* Fe₃RbO₅ (R32, rhombohedral): r²SCAN ΔE_f -1.69 eV atom⁻¹